a-GaZnO (Ga:Zn = 1:5), Zn atom (bonded to 4 O at 1.90 to 2.14 Å), defect-free quenched configuration #6 by r2SCAN with semicore states (remark: such values missed their lab check; a learned potential made the glass) → quadrupole coupling C_Q of ⁶⁷Zn 25.4 MHz
HfZrO4 (Pc), Ta on Hf's site next to a vacancy of O, an ordered alloy, in its lowest form at each charge by DFT (r2SCAN) (remark: the supercell may bias an open shell's anisotropy; not checked against measurements) → lowest principal value of the elastic dipole (positive if it expands the crystal) (charge 0) -7.4 eV, middle principal value of the elastic dipole (positive if it expands the crystal) (charge 0) -4.7 eV, highest principal value of the elastic dipole (positive if it expands the crystal) (charge 0) -3.0 eV
3C-silicon carbide (F-43m), iron incorporated on the silicon sublattice, 3C polytype, charge +1, spin 1/2, about D2d symmetry, nucleus: Si with 4 C at 1.88 to 1.92 Å, 3.09 Å from the atom with the most spin, mean of 4 alike by hybrid DFT (HSE06) (remark: the ground state is unsure; may be spin-contaminated; the isotropic part lacks core polarization) → principal ²⁹Si hyperfine value (smallest in size) -25.6 MHz, principal ²⁹Si hyperfine value (middle in size) -26.5 MHz, principal ²⁹Si hyperfine value (largest in size) -32.5 MHz
[Sb(OH)<sub>3</sub>](aq) + H<sub>4</sub>SiO<sub>4</sub>(aq) = [Sb(H<sub>3</sub>SiO<sub>4</sub>)(OH)<sub>2</sub>](aq) + H<sub>2</sub>O, ligand, in any protonation state: silicate by ωB97M-V/SMD//B3LYP-D4 with no outer waters (remark: not checked against measurements, and ωB97M-V/SMD's mean absolute error on binding constants is 9.3 log units) → log10 of the equilibrium constant at 25 °C 0.4, standard Gibbs energy of reaction at 25 °C -2.2 kJ/mol
Si<sub>4</sub>O<sub>5</sub>N<sub>2</sub>/Si(001) stack, O vacancy with added H (charge 0; spin moment 1 μB; 0.3 Å into the amorphous Si4O5N2 from the interface; nearest its centre are H at 0.3 Å, Si at 1.5 Å and Si at 2.1 Å) in a stack by PBEsol on HSE06 geometries (remark: atoms' shifts narrowly missed their lab check; one small model of the interface) → initial-state O 1s binding-energy shift caused by the defect (one atom 3.3 Å from the defect's centre) -0.01 eV, initial-state Si 2p binding-energy shift caused by the defect (one atom 3.5 Å from the defect's centre) 0.05 eV, initial-state Si 2p binding-energy shift caused by the defect (one atom 3.6 Å from the defect's centre) 0.10 eV, initial-state O 1s binding-energy shift caused by the defect (one atom 3.6 Å from the defect's centre) 0.08 eV, initial-state Si 2p binding-energy shift caused by the defect (one atom 3.7 Å from the defect's centre, the lower in value of 2 sorts there) -0.03 eV, initial-state Si 2p binding-energy shift caused by the defect (mean over 2 atoms 3.7 Å from the defect's centre, the higher in value of 2 sorts there) 0.06 eV
tetragonal hafnium silicate (HfSiO<sub>4</sub>) (I4<sub>1</sub>/amd), phosphorus incorporated on the silicon sublattice next to phosphorus incorporated on the silicon sublattice, charge -1, spin 1/2, about C1 symmetry, nucleus: O with 1 P at 1.72 Å and 2 Hf at 2.11 to 2.12 Å, 1.72 Å from the atom with the most spin, the lower in isotropic coupling's size of 2 such by DD-PBE0 on HSE06 geometries (remark: this charge is never the stable one) → isotropic ¹⁷O hyperfine coupling a -46.4 MHz, axial ¹⁷O hyperfine coupling b (A∥ = a + 2b) -14.4 MHz, quadrupole coupling eQVzz/h of ¹⁷O -3.83 MHz, net spin on the atom (in its Voronoi cell) 0.097 electrons
indium at the coincidence-lattice interface between Cu(111) and the Al-terminated (0001) face of wurtzite-structure AlN, solute coverage 1 atom per 0.72 nm², 13:9 coincidence cell, 13.9° rotation, AlN strained -2.2% and -2.2% by RPBE (remark: not checked against measurements; an idealized interface, with no sites tried inside the AlN) → segregation energy from a substitutional site in bulk Cu (negative if bound) (most stable site) -0.23 eV
NiSi2 (Fm-3m), neutral Si vacancy, removed Si referred to the pure element by DFT (r2SCAN) (remark: not checked against measurements) → defect formation energy 0.25 eV
alpha-quartz SiO2 (P3221), P on Si's site next to a vacancy of Si, net spin 0 μB at charge -1 and 1 μB at charge -2 by HISS (remark: a lower electronic state was found; one charge is never the lowest (negative U); other motions may carry the capture; one vibration describes it poorly; from an extrapolated curve; such barriers missed their lab check, and real ones can be far lower) → Marcus capture barrier (hole capture at charge -2) 0.11 eV
wurtzite gallium nitride, lithium incorporated on the gallium sublattice next to fluorine incorporated on the nitrogen sublattice, charge +1, spin 1/2, about Cs symmetry, nucleus: N with 4 Ga at 1.95 to 1.96 Å, 3.0 Å from the atom with the most spin, mean of 2 alike by hybrid DFT (HSE06) → principal ¹⁴N hyperfine value (smallest in size) 1.16 MHz, principal ¹⁴N hyperfine value (middle in size) 1.20 MHz, principal ¹⁴N hyperfine value (largest in size) 8.90 MHz, core-polarization part of the isotropic ¹⁴N hyperfine coupling -2.47 MHz
Ga,P-codoped polar orthorhombic Hf<sub>0.5</sub>Zr<sub>0.5</sub>O<sub>2</sub> (Pca2₁) with 6.25% Ga and 6.25% P on the cation sites, zero external stress, random alloy modelled by one Hf<sub>14</sub>Zr<sub>14</sub>Ga<sub>2</sub>P<sub>2</sub>O<sub>64</sub> SQS by hybrid DFT (HSE06) (remark: not checked against measurements) → mean optical permittivity 4.36
lone Zr adatom on stepped Al(111) at the B step (triangular microfacet) by transition-state theory on PBEsol with r2SCAN+rVV10's prefactor (remark: the same calculation in r2SCAN+rVV10 missed its lab check on barriers; the search for paths was incomplete; a lower site may have been missed; the adatom is metastable, as it's lower once it enters or rearranges the surface; a saddle lies slightly off the traced path; the prefactor is assumed, and may be tenfold off; only a scale, as the barrier is under 3 kT) → rate per path of hopping along the step's foot (400 °C) 1.8e+11 s⁻¹
non-crystalline In–Ga–Zn oxide with [In]:[Ga]:[Zn] = 2:1:2, Zn atom (bonded to 5 O at 1.95 to 2.46 Å), defect-free quenched configuration #7 by r2SCAN with semicore states (remark: such values missed their lab check; a learned potential made the glass) → quadrupole coupling C_Q of ⁶⁷Zn 23.9 MHz
cubic iridium (Ir) (Fm-3m), fluorine-oxygen complex with each atom occupying its own iridium vacancy in an off-centre position, 108-site cell, pair separation 2.56 Å (lattice sites 2.72 Å apart), no host neighbours in common, CN(F–Ir) = 2, CN(O–Ir) = 3 by RPBE on rescaled r2SCAN geometries (remark: the same calculation in r2SCAN missed its lab check on indium's pairs in Cu and Ag; may include binding to the vacancies beside the guests; the interaction reaches far, so further shells and periodic images may matter) → binding energy (positive if they attract) 1.323 eV
reaction Ru(CH3)Cp(CO)2* + O* → Ru(cyclo[CCHCHCHCH])(CH3)(CO)2* + OH* on Ru(0001) precovered with 10.1 O per nm², in-plane cell area 1.59 nm² by harmonic transition-state theory on optB88-vdW//rev-vdW-DF2 (remark: the same calculation in rev-vdW-DF2 missed its lab check on clean surfaces' barriers; may be too fast, as any rise to the separated fragments isn't counted) → log10 of the forward rate constant in s⁻¹ (200 °C, per site at unit coverages) 3.8, log10 of the forward rate constant in s⁻¹ (300 °C, per site at unit coverages) 5.8, log10 of the forward rate constant in s⁻¹ (400 °C, per site at unit coverages) 7.2
inward diffusion of F at the Si/Ti-terminated TiSi(210) surface, axes b < c < a, 1.0 F atoms/nm², from its most stable site up to 2.15 Å deep to that 2.15 to 4.3 Å deep by BEEF-vdW + harmonic transition-state theory on rescaled rev-vdW-DF2 geometries and vibrations (remark: not checked against measurements; a host atom moved far off its site; the saddle leads to a state with a displaced host atom) → log10 of the rate constant in s⁻¹ (200 °C) 0.7, log10 of the rate constant in s⁻¹ (300 °C) 2.8, log10 of the rate constant in s⁻¹ (400 °C) 4.3
fluorine incorporated in place of oxygen in an amorphous oxide of In, Ga and Zn in the atomic ratio 3:1:2, charge state +1, F⁻ ion bound to Zn (1.99 Å), In (2.16 Å) and In (2.23 Å) by DFT (r2SCAN) (remark: a learned potential made the glass) → highest harmonic wavenumber of the defect's atoms, with the host held 456 cm-1, Bader charge of that F -0.79 e
wurtzite aluminum nitride, antimony incorporated on the nitrogen sublattice, charge +1, spin 1/2, about C3v symmetry, nucleus: Al with 4 N at 1.88 to 1.89 Å, 4.56 Å from the atom with the most spin, mean of 6 alike by hybrid DFT (HSE06) (remark: the isotropic part lacks core polarization) → principal ²⁷Al hyperfine value (smallest in size) 0.00 MHz, principal ²⁷Al hyperfine value (middle in size) 0.29 MHz, principal ²⁷Al hyperfine value (largest in size) 1.20 MHz
beta-gallium oxide, hafnium incorporated on the gallium sublattice next to beryllium incorporated on the gallium sublattice, charge +1, spin 1/2, on the Ga site with 4 O at a mean 1.84 Å and the Ga site with 6 O at a mean 2.00 Å, about C1 symmetry, nucleus: Be with 4 O at 1.60 to 1.87 Å, part of the defect, 1.87 Å from the atom with the most spin by PBEsol on HSE06 geometries → isotropic ⁹Be hyperfine coupling a 2.59 MHz, axial ⁹Be hyperfine coupling b (A∥ = a + 2b) -0.77 MHz, quadrupole coupling eQVzz/h of ⁹Be 0.80 MHz, net spin on the atom (in its Voronoi cell) -0.007 electrons
cubic purple plague (AuAl<sub>2</sub>) (Fm-3m), silicon diffusion by exchange with a vacancy, occupying the Al lattice site, associated with a missing Al atom by PBEsol on r2SCAN geometries (remark: not checked against measurements; activation energies built on it missed their lab check) → migration barrier (in all three dimensions) 1.18 eV, top of the highest hop in which the guest moves (above the lowest guest-vacancy pair) 1.18 eV
amorphous ZrO<sub>2</sub> film on amorphous Al<sub>2</sub>O<sub>3</sub>, O atom (bonded to 3 Zr at 2.07 to 2.19 Å; 1.6 Å from the defect's centre; 2.6 Å into the amorphous ZrO2 from the interface) at an O vacancy (charge +2; 4.1 Å into the amorphous ZrO2 from the interface) in a stack by r2SCAN ΔSCF on HSE06 geometries (remark: atoms' shifts narrowly missed their lab check; one small model of the interface; includes a wider rearrangement of the stack) → core-level O 1s binding-energy shift (relative to the same atom without the defect) 0.37 eV
monoclinic IGZO (InGaZnO<sub>4</sub>) (P2/m), tungsten incorporated on the indium sublattice, Ga and Zn ordered in rows, charge +2, spin 1/2, on the In site with 6 O at a mean 2.19 Å, about Ci symmetry, nucleus: Ga with 5 O at 1.86 to 2.11 Å, 3.64 Å from the atom with the most spin, mean of 2 alike by PBEsol on HSE06 geometries (remark: sensitive to the k-mesh; the isotropic part lacks core polarization) → isotropic ⁶⁹Ga hyperfine coupling a 23.0 MHz, axial ⁶⁹Ga hyperfine coupling b (A∥ = a + 2b) 1.35 MHz
Hf(NH<sub>2</sub>)Br<sub>3</sub>* + H* -> Hf(NH<sub>2</sub>)Br<sub>2</sub>* + HBr* on Hf/N-terminated HfN (100) by r2SCAN+rVV10//rev-vdW-DF2 (remark: the same calculation in rev-vdW-DF2 missed its lab check; a lower path, on which other bonds change too, may exist; freeing the products takes more than this barrier; a reactant or product has no intact minimum) → activation barrier from the separately adsorbed reactants 3.61 eV
V- and N-doped o-ZrO<sub>2</sub> (Pca2₁), V on 6.25% of cation sites and N on 3.12% of anion sites, 0 GPa, Zr<sub>30</sub>V<sub>2</sub>O<sub>62</sub>N<sub>2</sub> quasirandom supercell, single configuration, single domain, 1-axis on the long axis, 3-axis on the polarization vector as defined from cubic fluorite by r2SCAN+rVV10 → clamped-ion elastic constant C33 425 GPa
trigonal Pt<sub>2</sub>Al<sub>3</sub> (P-3m1), unsupported Ø 1.03 nm nanowire with [10-10] axial orientation, made, 38 atoms per unit cell, composition Al<sub>22</sub>Pt<sub>16</sub>, T = 300 K, transport along the wire axis by RPBE on rescaled r2SCAN geometries (remark: not checked against measurements) → ballistic conductance 4.73 G₀, ballistic conductance per cross-sectional area 0.430 ×10¹⁵ S/m², ratio to the bulk's ballistic conductance per area 0.904, ratio to the bulk's conductivity (at the same constant relaxation time) 0.443
In cluster with 5 atoms on Ag(111), most stable structure located, not reacted with the substrate by RPBE (remark: the same calculation in r2SCAN+rVV10 missed its lab check; a larger cell may hold a lower, longer shape) → binding energy per atom against isolated adatoms (positive if bound) 0.22 eV, energy to detach one atom as an isolated adatom 0.38 eV, binding energy per atom against free atoms (positive if bound) 1.93 eV, energy to split into adsorbed clusters of 3 and 2 atoms 0.56 eV
bare TiSi<sub>2</sub> (001) substrate (C54 phase), surface Ti atom (bonded to 7 Si, and to C of the adsorbate; level with the adsorbate-free surface's top heavy atom) beside intact adsorbed BMe3, θ = 0.64 nm⁻² by PBEsol ΔSCF on r2SCAN+rVV10 geometries (remark: its lab check passed, but had no case like this; the thin slab distorts; the surface is metastable, as it has a lower form; its calibration, in a metal, may not carry over; a bond of the surface opens) → core-level Ti 2p3/2 binding energy (from the Fermi level, calibrated to one measured line) 453.92 eV
the aqueous cleavage of the Si-Ge bond of SiH2(OH)-GeH3 (a cluster model of SiGe) by HF2⁻ with NH4⁺, 3 further explicit waters, etchant at 1 mol/L, its parts already together, associative path by ωB97M-V/SMD//B3LYP-D4 (remark: this method missed its lab check) → electronic energy of the product complex relative to the separated reactants -153.6 kJ/mol
Nb_4 on unpassivated Ge(100) p(2×2) (buckled-dimer reconstruction), no reaction with the surface by DFT-PBEsol (remark: the same calculation in r2SCAN+rVV10 missed its lab check; an atom lies within the surface; may include a change of the surface itself; the flat form isn't level) → energy of the heaped or upright form less the flat-lying form 0.84 eV
Ni2Al3 (P-3m1), Hf migration by the vacancy mechanism, on Al's site, paired with a vacancy of Al by DFT (r2SCAN) (remark: in the lowest pair an atom of Ni has filled the Al vacancy and left its own site empty) → Bader charge of Hf (in the lowest state) 1.49 e, magnetic moment of Hf (in the lowest state) 0 μB, relaxation volume (in the lowest state) -2.5 Å³, shortest Hf-Ni distance (in the lowest state) 2.46 Å, shortest Hf-Al distance (in the lowest state) 2.93 Å
reaction MoO2(acac)2* → MoO2(acac)* + acac* on Mo(110) precovered with 3.4 C2H5 per nm², 1.75 nm² cell, acac: acetylacetonate by harmonic transition-state theory on r2SCAN+rVV10//rev-vdW-DF2 (remark: the same calculation in rev-vdW-DF2 missed its lab check on clean surfaces' barriers; the barrier may be far too high, as the path may not begin at the reactant's lowest pose; the barrier may be far too high, as the top wasn't joined to the reactant; no saddle, as the path falls straight to the products; may be too fast, as any rise to the separated fragments isn't counted) → log10 of the forward rate constant in s⁻¹ (200 °C) 5.8, log10 of the forward rate constant in s⁻¹ (300 °C) 7.1, log10 of the forward rate constant in s⁻¹ (400 °C) 8.0, log10 of the reaction probability per collision from the gas (300 °C, if the layer doesn't block it) 0.0
cubic trinickel silicide (Ni<sub>3</sub>Si) (Pm-3m), Ta<sub>i</sub> diffusion by RPBE on r2SCAN geometries (remark: not checked against measurements; a lower, disordered structure isn't counted) → migration barrier (in all three dimensions) 1.87 eV, solution energy at the highest saddle (against bulk Ta) 5.31 eV